Calculated properties

Ti₂ZrHfO₈ (Pm) was studied in GGA-PBE, where its average nearest-neighbor distance around Zr (CN = 6) equals 2.099 Å and its average nearest-neighbor distance around Hf (CN = 6) equals 2.082 Å.
Zn₄Cd₂S₃Te₂Se (Cm) was studied in r²SCAN, where its calculated density equals 5.103 g cm⁻³, its mean nearest-neighbor separation equals 2.453 Å, its lattice parameter a equals 13.72 Å, its b lattice parameter equals 4.123 Å, its lattice parameter c equals 11.70 Å and its ∠(a, c) of the conventional cell equals 115.7 degrees.
A (110) slab of cubic boron monoarsenide (film 15.3 angstroms in thickness) was studied in GGA-PBEsol (remark: doubtful: it includes the strain energy of another functional's geometry), where its surface formation energy equals 1.7 J m-2.
I substituting for S (next to 3 Mo) in MoVS4 (P-6m2) (1 in 16) was studied in PBE+D3(BJ), where its lattice parameter a equals 3.157 Å, its lattice parameter c equals 11.93 Å, its mean dopant–neighbour distance over the 3 closest atoms equals 2.730 Å and its atomic volume change ΔΩ/Ω0 equals 1.777 %.
Within GGA-PBEsol, a (010) slab of InSc₂N₃ (Immm) (film 4.5 angstroms in thickness) is found to have a calculated minimum direct band gap of 1.587 eV.
PdAuPb4 (I422) was studied in PET-OMAD-S (machine-learned potential) (remark: doubtful: the cell and its end members may not have kept one structure), where its mixing energy relative to PdPb₂ and AuPb₂ in the I4/mcm structure equals 3.117 meV per atom.
Within GGA-PBEsol, a neutral gallium-site vacancy (V_Ga) in AlGa₂As₂P (I4̄m2) (30-atom simulation cell, with respect to the elemental phases) (remark: doubtful: it includes the strain energy of another functional's geometry) is found to have a defect formation energy of 4.1 eV.
Within WC, a (010) slab of WNb (Cmmm) (film 11.2 angstroms in thickness) is found to have a DOS within ~0.2 eV of EF of 0.811 states/eV per atom.
The (11-20) surface of In2GaAsSb2 (P3m1) (6.7 Å film) was studied in HSE, where its ionization energy equals 5.1 eV.
Mn₂BiSbO₆ (R3) was studied in HSE, where its highest spin moment of any atom equals 4.047 μ_B.
A neutral chlorine-site vacancy (V_Cl) in ordered KCl₀.₅Br₀.₅ (R3̄m) (supercell size: 28 atoms) was studied in GGA-PBEsol, where its average outward breathing displacement of the defect's nearest neighbours equals 0.049 Å and its maximum host-atom displacement equals 0.052 Å.
A (112̄0) slab of rhombohedral elemental antimony (R3̄m) (film 6.6 angstroms in thickness) was studied in GGA-PBE, where its mean nearest-neighbor separation equals 2.806 Å, its separation of the film's two opposite outermost atomic planes equals 4.105 Å and its shortest nearest-neighbor distance equals 2.700 Å.